Simulation summary

compound & symmetry & functional & theoretical direct gap E_g^dir [eV] & theoretical band gap including spin-orbit coupling [eV] & theoretical minimum direct band gap with spin-orbit coupling [eV] \\
\hline
SrTcO4I & No. 12 & hybrid DFT (HSE06) & 2.15 & 1.91 & 1.99 \\